Q: What does PET-MAD-S 1.6+D3(BJ) (machine-learned potential) give for K5NaS3 (P-62m, No. 189)?
A: The volume is 31.0 A^3/atom.

Task: estimate the DFT (PBEsol) result for GeSiCSn (P3m1, No. 156) (-3% biaxial strain in the (0001) plane, other dimensions held).
Answer: D(E) averaged from about 0.2 eV below to about 0.2 eV above E_F 0.094 states/eV per atom, energy relative to the unstrained structure 28.24 meV atom⁻¹ and average in-plane normal stress (+ tensile, − compressive) -8.616 GPa

Task: estimate the DFT (PBE) result for YSi2TaO8 (I-4m2, No. 119) (-2% uniaxial strain along [100]).
Answer: theoretical direct gap E_g,dir 3.571 eV

Task: estimate the CHGNet 0.3.0 (machine-learned potential) result for InCu3O2 (R-3m) (+2.4% biaxial strain in the (0001) plane).
Answer: energy relative to the unstrained structure 3.147 meV atom⁻¹ and average in-plane normal stress (+ tensile, − compressive) 1.388 GPa

Task: estimate the revPBE result for YAl3Ga2N6 (P3m1) (-1.2% biaxial strain in the (0001) plane).
Answer: theoretical direct gap E_g,dir 1.058 eV

Q: What does DFT-LDA give for K2HfF6 (C2/c)?
A: The theoretical direct gap E_g,dir is 6.570 eV.

Q: What does DFT (PBEsol) give for a two-dimensional structure of ordered Sn0.5Ge0.5Te2?
A: The vacuum work function is 4.99 eV.

Task: estimate the PBE+D3(BJ) result for ZrPtS2Se2 (Pm, No. 6) (on the lattice of TiPtS2Se2).
Answer: frequency of the lowest Γ-point optical mode (negative values denote imaginary frequencies) 92.09 cm^-1

Q: What does DFT (PBE) give for BaPbAl4Te8 (P422, No. 89)?
A: The volume is 34.7 A^3/atom.

Q: What does MACE-MPA-0 (machine-learned potential) give for Sc3AlO6 (Cm, No. 8)?
A: The frequency of the lowest Γ-point optical mode (negative values denote imaginary frequencies) is -59.16 cm^-1.

Q: What does rev-vdW-DF2 give for ordered W0.5Mo0.5Se2 (P-3m1, No. 164)?
A: The length of lattice vector a is 3.303 Å, the unit-cell parameter c is 26.11 Å, the density ρ is 8.020 g/cm³, the average nearest-neighbor distance is 2.543 Å, the shortest center-to-vertex distance in the Se coordination polyhedron is 2.539 Å and the distance from selenium to the furthest atom in its first coordination sphere is 2.546 Å.

Task: estimate the GFN1-xTB (tight binding) result for HfSi5N8 (R-3m) (remark: doubtful).
Answer: CBM effective mass 2.84 m0

Task: estimate the PBE+U result for NaVOF3 (C2/m, No. 12).
Answer: ΔE_f -2.92 eV/atom

Task: estimate the PBE+D3(BJ) result for TaWS4 (P-6m2, No. 187) (+1% biaxial strain in the (0001) plane).
Answer: D(E) averaged from about 0.2 eV below to about 0.2 eV above E_F 0.393 states/eV per atom

Q: What does EAM (force field) give for FeCo6Pt (P4/mmm, No. 123) (-0.75% biaxial strain in the (110) plane)?
A: The volume is 11.4 A^3/atom.

Task: estimate the MACE-MPA-0+D3(BJ) (machine-learned potential) result for ordered BiSbS0.5Te2.5 (C2/m, No. 12).
Answer: frequency of the lowest Γ-point optical mode (negative values denote imaginary frequencies) 37.63 cm^-1

Task: estimate the DFT (PBEsol) result for In2AsN (P-4m2, No. 115) (-3% biaxial strain in the (001) plane, other dimensions held) (remark: doubtful).
Answer: D(E) averaged from about 0.2 eV below to about 0.2 eV above E_F 0.178 states/eV per atom

Task: estimate the optB86b-vdW result for MnNiBr4 (P4/nbm, No. 125).
Answer: D(E) averaged from about 0.4 eV below to about 0.4 eV above E_F 0.543 states/eV per atom, spin polarization near E_F 90.97 % and largest local magnetic moment (spin contribution) 4.307 Bohr magnetons

Q: What does LDA (VWN) give for CuBiSCl2 (Cmcm, No. 63)?
A: The CBM effective mass is 0.41 m0.

Q: What does GLLB-SC give for Cd3SeTe2 (P3m1) (-2.4% uniaxial strain along [0001])?
A: The theoretical direct gap E_g,dir is 1.103 eV.

Q: What does GFN1-xTB (tight binding) give for SiC (P-6m2, No. 187)?
A: The elastic stiffness c44 is 94.71 GPa.

Q: What does DFT-LDA give for YSc2In2N5 (R3m, No. 160) (+2.4% biaxial strain in the (0001) plane)?
A: The out-of-plane strain ε_⊥ for the (0001) orientation is -1.369 %.

Task: estimate the PBEsol+D3 result for AgCu2In (P4/mmm, No. 123) (remark: doubtful: it includes the strain energy of another functional's geometry).
Answer: ΔE_f -0.01 eV/atom

Task: estimate the DFT (PBE) result for In6Al2N7As (Cm, No. 8).
Answer: ΔE_f -0.07 eV/atom

Q: What does GFN1-xTB (tight binding) give for C7Si5 (C2, No. 5)?
A: The shear modulus (VRH average) is 136.7 GPa, the VRH-averaged elastic modulus E is 340.6 GPa, the ν_VRH is 0.246, the empirical-model Hv is 20.65 GPa, the v_L (polycrystal) is 11.62 km s⁻¹ and the transverse sound velocity v_t of the polycrystalline aggregate is 6.745 km s⁻¹.

Task: estimate the DFT (PBEsol) result for MgMn4S6 (R-3, No. 148) (-2.4% biaxial strain in the (0001) plane).
Answer: length of lattice vector a 5.741 Å, unit-cell parameter c 17.00 Å, density ρ 4.479 g/cm³, average nearest-neighbor distance 2.342 Å, shortest center-to-vertex distance in the S coordination polyhedron 2.327 Å and distance from sulfur to the furthest atom in its first coordination sphere 2.464 Å

Q: What does DFT (PBEsol) give for corundum-type In2O3 (R-3c) (+0.75% uniaxial strain along [11-20])?
A: The length of lattice vector a is 5.516 Å, the unit-cell parameter c is 14.52 Å, the density ρ is 7.195 g/cm³, the average nearest-neighbor distance is 2.133 Å, the shortest center-to-vertex distance in the O coordination polyhedron is 2.133 Å and the distance from oxygen to the furthest atom in its first coordination sphere is 2.267 Å.
Experiment gives unstrained In2O3 (corundum type, R-3c) a = 5.49, c = 14.52 Å. Experiment gives unstrained In2O3 (α, corundum, R-3c) a density of 7.3115 g/cm³.

Q: What does PET-MAD-S 1.6+D3(BJ) (machine-learned potential) give for InGa3O6 (R3) (-2.25% uniaxial strain along [0001])?
A: The energy relative to the unstrained structure is 4.288 meV atom⁻¹ and the uniaxial stress (+ tensile, − compressive) is -5.934 GPa.

Task: estimate the r2SCAN meta-GGA result for ScSn2 (Fd-3m, No. 227).
Answer: density ρ 6.074 g/cm³, average nearest-neighbor distance 3.184 Å, length of lattice vector a 8.516 Å and Sn-site bond length averaged over the 6 nearest neighbours 3.011 Å

Q: What does r²SCAN0 give for Ca2TiPbO6 (Fm-3m, No. 225)?
A: The theoretical band gap is 4.48 eV.

Task: estimate the DFT (PBE) result for Mg2AgSn2 (I41/amd, No. 141) (+0.75% biaxial strain in the (100) plane).
Answer: D(E) averaged from about 0.2 eV below to about 0.2 eV above E_F 0.407 states/eV per atom

Task: estimate the SevenNet-l3i5 (machine-learned potential) result for CdZnAl4O8 (F-43m).
Answer: v_L (polycrystal) 7.721 km s⁻¹, transverse sound velocity v_t of the polycrystalline aggregate 3.970 km s⁻¹ and Debye temperature (elastic) 607.8 K